r²SCAN gives VZrSi2 in P2_1/m (remark: doubtful: it includes the strain energy of another functional's geometry) a formation energy per atom of -0.6 eV per atom.